Calculated properties

GFN1-xTB (tight binding) predicts that In5P3As2 (space group I-4m2, No. 119) has a compression modulus of 62 GPa.
GGA-PBE gives WMn3Co4P4 (space group Pm) (+0.75% biaxial strain in the (100) plane) an a-axis lattice constant of 5.847 Å, a unit cell dimension b of 3.531 Å, a lattice parameter c of 6.778 Å, a theoretical density of 8.403 g cm⁻³, a mean NN distance of 2.283 Å and a d_min(Co–first shell) of 2.186 Å.
GGA-PBE gives In2SbP (space group P-4m2, No. 115) (remark: without LO-TO splitting) a maximum zone-center phonon frequency (no LO-TO splitting) of 260 1/cm.
HSE06 hybrid DFT gives a free-standing 2D crystal of MoWS4 a computed bandgap of 2.37 eV.
GGA-PBEsol gives ZnPb3S4 (space group R-3m, No. 166) (at a pressure of 6 GPa) an a-axis lattice constant of 3.890 Å, a lattice parameter c of 38.98 Å, a theoretical density of 7.949 g cm⁻³ and a mean NN distance of 2.736 Å.
GGA-PBE gives Re6InGeC2 (space group P4/mmm) an electronic density of states near the Fermi level (within about 0.2 eV) of 0.948 states/eV per atom.
GGA-PBEsol predicts that In3AlSbAs3 (space group R3m, No. 160) has a mean atomic volume of 28.3 Å³/atom.
GGA-PBE predicts that Co2GeSi (space group P2_1, No. 4) (+1.5% strain applied along the [100] axis) has a d_max from Co to its first coordination shell of 2.858 Å and an average Poisson strain of -0.455 %.
GLLB-SC predicts that a free-standing 2D crystal of SnGeTe2 has a direction-averaged hole mass mh (harmonic mean) of 0.092 m₀.
GGA-PBEsol gives Sn5Na (space group P-42_1m, No. 113) an electronic density of states near the Fermi level (within about 0.4 eV) of 0.252 states/eV per atom.
GGA-PBE gives TiYLa2O6 (space group P4/mmm, No. 123) (at a pressure of 8 GPa) a computed bandgap of 0.00 eV.
GGA-PBEsol predicts that a free-standing 2D crystal of BiSbS3 (strained +2.4% along both in-plane axes) (remark: doubtful) has an electron affinity χ of 5.59 eV.
RPBE+D3 gives InBSb2 (space group P3m1, No. 156) (remark: doubtful: it includes the strain energy of another functional's geometry) a formation energy per atom of 0.41 eV per atom.
GGA-PBE gives silver indium sulfide (space group Aem2, No. 39) (remark: doubtful: it relaxed to a cell whose proportions differ from the given one's by over 8%) an E − E(I-42d ordering) of 37.03 meV/atom.
GGA-PBEsol gives AlCuNiIr (space group P4mm, No. 99) a theoretical density of 11.57 g cm⁻³, a mean NN distance of 2.482 Å, an a-axis lattice constant of 2.926 Å, a lattice parameter c of 5.724 Å and a ⟨dNN⟩ (Ir site, 14-fold coordination) of 2.713 Å.
r2SCAN meta-GGA predicts that Ge7Si5 (space group Cm) has an a-axis lattice constant of 17.15 Å, a unit cell dimension b of 3.937 Å, a lattice parameter c of 7.876 Å, a theoretical density of 4.163 g cm⁻³, a mean NN distance of 2.388 Å and an angle between the a and c axes of the conventional cell of 103.3 degrees.
SevenNet-0 (machine-learned potential) predicts that Mo2W3HfN6 (space group P-3m1, No. 164) (at a pressure of 4 GPa) has a mean atomic volume of 10.4 Å³/atom.
RPBE gives rock-salt BaSe (space group Fm-3m) a direction-averaged hole mass mh (harmonic mean) of 0.495 m₀.
PBE+D4 gives Al3B5Sb8 (space group P3m1, No. 156) (remark: doubtful: it includes the strain energy of another functional's geometry) a formation energy per atom of 0.45 eV per atom.
r2SCAN meta-GGA gives CaLa2S4 (space group I-42d) (+2% biaxial strain in the (001) plane) a direction-averaged hole mass mh (harmonic mean) of 0.869 m₀, a total energy per atom referenced to zero strain of 7.539 meV/atom and an average of the two in-plane principal stresses (tension taken as positive) of 2.420 GPa.
r2SCAN meta-GGA gives TaVO5 (space group P21/m) an a-axis lattice constant of 3.915 Å, a unit cell dimension b of 3.722 Å, a lattice parameter c of 12.40 Å, a theoretical density of 5.733 g cm⁻³, a mean NN distance of 1.796 Å and an angle between the a and c axes of the conventional cell of 90.08 degrees.
PBE+U predicts that EuPtGa4 (space group P21/m) has a maximum atom-resolved spin moment of 6.700 μB.
PET-OMAD-S (machine-learned potential) predicts that chalcopyrite silver aluminum selenide has a Voigt–Reuss–Hill shear modulus of 13.85 GPa, a Hill Young's modulus EH of 38.55 GPa, an elastic stiffness coefficient c11 of 74.81 GPa, an elastic stiffness coefficient c12 of 54.96 GPa, an elastic stiffness coefficient c13 of 51.35 GPa and an elastic stiffness coefficient c33 of 69.15 GPa.
As measured, SrZrO3 (Pnma) has a formation enthalpy of -3.6634 eV/atom (298 K). DFT-LDA predicts that strontium zirconate (space group Imma, No. 74) has a formation energy per atom of -3.88 eV per atom.
HSE03 gives pyrochlore lutetium titanate (space group Fd-3m, No. 227) (at a pressure of 4 GPa) a computed Eg^dir of 3.997 eV.
GGA-PBE gives a free-standing 2D crystal of GeSb2Se2Te2 a computed bandgap of 0.54 eV.
GGA-PBE predicts that rock-salt tantalum carbide has an electronic density of states near the Fermi level (within about 0.2 eV) of 0.314 states/eV per atom and a mean Fermi velocity ⟨vF⟩ of 9.614 10⁵ m/s.
MACE-MPA-0 (machine-learned potential) predicts that In2BP3 (space group P3m1, No. 156) has a wavenumber of the lowest-lying optical phonon at the Brillouin zone centre (negative if imaginary) of 48.72 1/cm.
PET-OMat-S (machine-learned potential) gives Al2PtMn6 (space group P-62m, No. 189) a wavenumber of the lowest-lying optical phonon at the Brillouin zone centre (negative if imaginary) of -54.25 1/cm.
r2SCAN meta-GGA gives Mn2SeSO8 (space group Amm2, No. 38) (ferromagnetic (100) planes stacked antiferromagnetically) a computed Eg^dir of 2.707 eV.
In the lab, unstrained ZnSe (F-43m) shows a band gap of 2.82 eV. mBJ gives zinc selenide (-0.5% isotropic strain within the (001) plane) a computed bandgap of 2.66 eV.
GGA-PBEsol predicts that cubic PbTiO3 (space group Pm-3m) (remark: doubtful) has a CBM effective mass of 0.66 m₀.